Computed values

Am2Ti3O8 [C2/m]
functional: r2SCAN+U
electrons per atom (filled shells, Am 6d): 1.0
band centre from the Fermi level (filled shells, Am 6d): -5.91 eV
electrons per atom (filled shells, Am 5f): 6.6
band centre from the Fermi level (filled shells, Am 5f): -0.41 eV
electrons per atom (filled shells, Ti 3d): 2.0
band centre from the Fermi level (filled shells, Ti 3d): -5.71 eV

Sc5Ga2Bi [I4/mcm]
functional: DFT (r2SCAN)
electrons per atom (filled shells, Sc 3d): 1.8
band centre from the Fermi level (filled shells, Sc 3d): -1.43 eV
electrons per atom (filled shells, Ga 4s): 1.2
band centre from the Fermi level (filled shells, Ga 4s): -6.49 eV
electrons per atom (filled shells, Ga 4p): 2.8
band centre from the Fermi level (filled shells, Ga 4p): -1.98 eV

Co2RhPt [I4/mmm]
functional: DFT (r2SCAN)
sizes of spin moments (with spin-orbit coupling, Co): 2.25 μB
sizes of spin moments (with spin-orbit coupling, Rh): 0.88 μB
sizes of spin moments (with spin-orbit coupling, Pt): 0.43 μB
net spin moment (with spin-orbit coupling): 5.58 μB per formula unit

C20H12N2O2 [P-1]
functional: r2SCAN+rVV10 shifted to the HSE06 gap
refractive index at 589 nm (at 27° from a): 1.63
refractive index at 589 nm (at 19° from c): 2.64
refractive index at 589 nm (nearly perpendicular to the ac plane): 3.33

SrGa2As2 [P2/m]
functional: DFT (r2SCAN)
bulk modulus: 57 GPa

Mg2RhPd [P4/mmm]
functional: DFT (r2SCAN)
bulk modulus: 116 GPa

BaAgCrTe3 [P21/m]
functional: r2SCAN+rVV10
energy above hull: 29 meV/atom
cohesive energy: 3.67 eV/atom
density: 6.54 g/cm³
formation energy with spin-orbit coupling: -0.888 eV/atom

CsMoP2O7 [P21/c]
functional: r2SCAN+U
nearest neighbours (P–O): 1.50 Å
nearest neighbours (Mo–O): 2.09 Å
nearest neighbours (Cs–O): 2.98 Å

K4RuO4 [I4/m]
functional: DFT (r2SCAN)
electrons per atom (filled shells, K 3p): 5.9
band centre from the valence band top (filled shells, K 3p): -13.41 eV
electrons per atom (filled shells, Ru 4d): 6.0
band centre from the valence band top (filled shells, Ru 4d): -3.14 eV
electrons per atom (filled shells, O 2p): 5.0
band centre from the valence band top (filled shells, O 2p): -2.51 eV

Ca3Pd4Zn4 [Immm]
functional: DFT (r2SCAN)
plasma frequency: 4.53 eV
rms Fermi velocity: 6.52 ×10⁵ m/s
resistivity times mean free path: 16.9 ×10⁻¹⁶ Ω m²
lowest plasma frequency: 3.92 eV
highest plasma frequency: 4.95 eV
resistivity times mean free path along best axis: 14.0 ×10⁻¹⁶ Ω m²

Fr5HF4 [I4/m]
functional: hybrid DFT (HSE06)
calculated least direct gap: 4.42 eV
calculated band gap with spin-orbit coupling: 3.82 eV
calculated least direct gap with spin-orbit coupling: 4.37 eV

Cu8Al2Si [C2/m]
functional: DFT (r2SCAN)
resistivity times mean free path along worst axis: 10.7 ×10⁻¹⁶ Ω m²

Ba2MgGa3Al4 [P-4m2]
functional: DFT (r2SCAN)
interband ε2 (3 eV): 18
interband ε2 (5 eV): 4.7

Ag2FeAlO4 [P-3m1]
functional: r2SCAN+U
electron mass (in the ab plane): 1.7 m_e
electron mass (along c): 0.43 m_e

SrLaCu10 [Pmmm]
functional: DFT (r2SCAN)
nearest neighbours (Cu–Cu): 2.50 Å
nearest neighbours (La–Cu): 2.98 Å
nearest neighbours (Sr–Cu): 3.00 Å

Sc7Au2Te2 [Imm2]
functional: DFT (r2SCAN)
states at the Fermi level per eV per atom of its element (Sc 3d): 1.04
states at the Fermi level per eV per atom of its element (Au 5d): 0.079
states at the Fermi level per eV per atom of its element (Te 5s): 0.009
states at the Fermi level per eV per atom of its element (Te 5p): 0.033